r2SCAN run on RuAl (space group Pm-3m), free-standing 2.32 nm thick (110) film, 11 atomic layers, 300 K, current along [1-10] (remark: not checked against measurements; magnetic here, unlike the bulk, perhaps spuriously; functionals differ widely on its moments) finished: ballistic conductance per width = 27.4 G₀/nm, ballistic conductance per cross-sectional area = 0.916 ×10¹⁵ S/m², ratio to the bulk's ballistic conductance per area = 0.673, ratio to the bulk's conductivity (at the same constant relaxation time) = 0.562, share of the ballistic conductance in the majority spin channel = 47 %